Hg<sub>3</sub>CdTe<sub>4</sub> in Amm2
functional: HSE12
theoretical VBM–CBM gap: 0.52 eV

Au<sub>2</sub>PtTi in Cmcm
functional: DFT-HSE06
theoretical VBM–CBM gap: 0.00 eV

SiGe in Fmmm, -0.5% biaxial strain in the (001) plane
functional: DFT-r2SCAN
remark: doubtful: the gap is so narrow that the bands may be crossed or inverted
theoretical VBM–CBM gap: 0.13 eV
measured: Si0.5Ge0.5 (alloy, amorphous): optical gap 1.43 eV (film, hydrogenated a-Si,Ge:H, about 50 at.% Ge, magnetron sputtered, Tauc plot)

AuAg<sub>2</sub> in Immm
functional: DFT (LDA)
theoretical VBM–CBM gap: 0.00 eV

CuAu<sub>5</sub> in P-62m
functional: DFT-HSE06
theoretical VBM–CBM gap: 0.00 eV

L12 Ir<sub>3</sub>Ti in Pm-3m, at p = 2 GPa
functional: HSE12
theoretical VBM–CBM gap: 0.00 eV

NiCo2In3 in P4/mmm
functional: HSE12s
theoretical VBM–CBM gap: 0.00 eV

SrBr2 in P42/mnm
functional: DFT-HSE06
theoretical VBM–CBM gap: 5.61 eV